First-principles data

HfTiNbSn(110) (No. 99), film 7.4 angstroms in thickness by PBEsol => surface energy γ 1.69 J/m2
Au5Ag (P-62m), (10-10) surface, 12.9 Å film by PBEsol => surface energy γ 1.23 J/m2
SrCaAg(100) (No. 107), film 9.5 angstroms in thickness by r2SCAN+rVV10 (remark: doubtful: it includes the strain energy of another functional's geometry) => surface energy γ 0.73 J/m2
TiPd2(001) (No. 139), film 8.6 angstroms in thickness by optB88-vdW (remark: doubtful: it includes the strain energy of another functional's geometry) => surface energy γ 1.84 J/m2
IrB(100) (No. 63), film 8.1 angstroms in thickness by MACE-MPA-0 (machine-learned potential) => surface energy γ 2.22 J/m2
TiWO3 (C2/m), (100) surface, 5.2 Å film by PBEsol => surface energy γ 1.32 J/m2
PdAu2Sn4(010) (No. 12), film 4.2 angstroms in thickness by HSE06 (remark: doubtful: it includes the strain energy of another functional's geometry) => surface energy γ 0.68 J/m2
CsClF6(11-20) (No. 166), film 8.6 angstroms in thickness by PET-MAD-S 1.6 (machine-learned potential) => surface energy γ 0.15 J/m2
SrSO3 (P21/m), (010) surface, 10.5 Å film by r²SCAN => surface energy γ 0.65 J/m2
Y4PdNi(001) (No. 15), film 5.1 angstroms in thickness by HSE06 (remark: doubtful: it includes the strain energy of another functional's geometry) => surface energy γ 0.92 J/m2
ScAuAg(100) (No. 129), film 3.5 angstroms in thickness by HSE06 (remark: doubtful: it includes the strain energy of another functional's geometry) => surface energy γ 1.39 J/m2
Ag2SiAs2 (I-42d), (110) surface, 14.4 Å film by r2SCAN+D3(BJ)-ATM (remark: doubtful: it includes the strain energy of another functional's geometry) => surface energy γ 0.66 J/m2
RuRh2Ga3(10-10) (No. 164), film 7.3 angstroms in thickness by r²SCAN => surface energy γ 2.04 J/m2
SrSnS2(010) (No. 11), film 8.3 angstroms in thickness by PBEsol+D3(BJ) (remark: doubtful: it includes the strain energy of another functional's geometry) => surface energy γ 0.91 J/m2
V3Mo2Pd (P4/mmm), (110) surface, 8.7 Å film by SOGGA (remark: doubtful: it includes the strain energy of another functional's geometry) => surface energy γ 2.72 J/m2
α-TeO2 (P41212), (101) surface, 12.2 Å film by SevenNet-l3i5 (machine-learned potential) => surface energy γ 0.27 J/m2